HfSc$_{5}$C$_{4}$ (C2/m, No. 12) was studied in DFT-r2SCAN, where its formation enthalpy equals -0.68 eV/atom.
Cu3Ag4 (I4/mmm) was studied in r2SCAN+rVV10, where its formation enthalpy equals 0.05 eV/atom.
Within r2SCAN+D4, Li$_{4}$OBr$_{2}$ (I4/mmm, No. 139) is found to have a formation enthalpy of -1.85 eV/atom.
Within DFT-HSE06, MgHg8Cd7O16 (C2/m) is found to have a formation enthalpy of -0.79 eV/atom.
Within DFT-r2SCAN, HgCsTe (C2/m, No. 12) is found to have a formation enthalpy of -0.72 eV/atom.
Within DFT-HSE06, BeY$_{2}$O$_{4}$ (Pnma, No. 62) is found to have a formation enthalpy of -3.45 eV/atom.
Within r2SCAN+rVV10, VScGe (I4/mmm, No. 139) is found to have a formation enthalpy of -0.71 eV/atom.
Within DFT-r2SCAN, Zn$_{11}$Hf$_{3}$ (Immm, No. 71) is found to have a formation enthalpy of -0.21 eV/atom.
CaLa2Te3 (P-3m1) was studied in r2SCAN+rVV10, where its formation enthalpy equals -1.85 eV/atom.
V$_{2}$InO$_{5}$ (Cmcm, No. 63) was studied in r2SCAN+U, where its formation enthalpy equals -2.28 eV/atom.
olivine lithium tetrachlorozincate was studied in r2SCAN+rVV10, where its formation enthalpy equals -1.83 eV/atom.
pyrochlore Y2Ti2O7 (Fd-3m) was studied in r2SCAN+rVV10, where its formation enthalpy equals -3.71 eV/atom. As measured, Y2Ti2O7 (Fd-3m) has a formation enthalpy of -3874 kJ/mol (298 K).
BaCa2Ti2O7 (I4/mmm) was studied in DFT-r2SCAN, where its formation enthalpy equals -3.37 eV/atom.
Cu$_{5}$Si$_{2}$ (C2/m, No. 12) was studied in DFT-r2SCAN, where its formation enthalpy equals 0.00 eV/atom.
In$_{2}$CuAsTe$_{2}$ (Imm2, No. 44) was studied in r2SCAN+rVV10, where its formation enthalpy equals -0.28 eV/atom.
Ga$_{3}$Ti$_{3}$C$_{5}$ (P6$_{3}$/mmc, No. 194) was studied in DFT-r2SCAN, where its formation enthalpy equals -0.24 eV/atom.